Simulation summary

LaPbSbO6 in P312, #149, +1% (11-20) biaxial strain by DD-RSH-CAM -> calculated lowest direct bandgap 5.048 eV